DFT results

PBEsol run on 4H-ZnS, P63mc configuration 1 prior to optimization finished: formation enthalpy = -0.82 eV/atom [lab value: ZnS (phase not stated): formation enthalpy = -202.9 kJ/mol (298 K)]
LDA run on SnSiS2F2 (space group Pmn2_1) (remark: doubtful: it includes the strain energy of another functional's geometry) finished: formation enthalpy = -1.50 eV/atom
r2SCAN run on L12 Ni3Ge (remark: doubtful: it includes the strain energy of another functional's geometry) finished: formation enthalpy = -0.26 eV/atom [lab value: formation enthalpy = -117 kJ/mol]
PBE run on Pb2SnGeS4, sheet (remark: doubtful: it includes the strain energy of another functional's geometry) finished: formation enthalpy = -0.36 eV/atom
PET-MAD-S 1.6 (machine-learned potential) run on Rb2LiRhF6 (space group P-3m1) finished: formation enthalpy = -2.66 eV/atom
rev-vdW-DF2 run on NbWSSe3 (space group P3m1) finished: formation enthalpy = -0.81 eV/atom
BLYP run on SbGa2AlP4 (space group P-4m2) finished: formation enthalpy = -0.26 eV/atom
LDA run on Fe2Co2Au3 (space group I4mm) (remark: doubtful: it includes the strain energy of another functional's geometry) finished: formation enthalpy = 0.23 eV/atom
PET-MAD-S 1.6 (machine-learned potential) run on SnBiF (space group P3m1) (remark: doubtful: it includes the strain energy of another functional's geometry) finished: formation enthalpy = -0.74 eV/atom
PET-OMAD-S (machine-learned potential) run on TiSnS3Se (space group P3m1) (remark: doubtful: it includes the strain energy of another functional's geometry) finished: formation enthalpy = -0.63 eV/atom
PBEsol run on K2PbWF12 (space group Cmmm) (remark: doubtful: it includes the strain energy of another functional's geometry) finished: formation enthalpy = -2.48 eV/atom
SevenNet-l3i5 (machine-learned potential) run on Cu2NBr (space group P-4m2) finished: formation enthalpy = 0.33 eV/atom